Simulation summary

When AlBSb2 (space group P-4m2) is calculated with PBE (remark: doubtful: the cell and its end members may not have kept one structure), the ΔE$_{mix}$ vs. F$\bar{4}$3m BSb and F$\bar{4}$3m AlSb is 185.2 meV per atom.
When cubic Al$_3$BSb$_4$ (space group P$\bar{4}$3m, #215) is calculated with PBE, the ΔE$_{mix}$ vs. F$\bar{4}$3m BSb and F$\bar{4}$3m AlSb is 112.2 meV per atom.